Simulation summary

Formula & System & Method & Remark & Maximum total EI cross section [Å²] & Position of the maximum in the electron ionisation cross-section [eV] \\
\hline
gaseous InCl3(py) & name: trichloro(pyridine)indium & binary-encounter-Bethe (BEB) theory on Hartree-Fock orbitals with an ωB97M-V threshold & not checked against measurements & 23.4 & 76 \\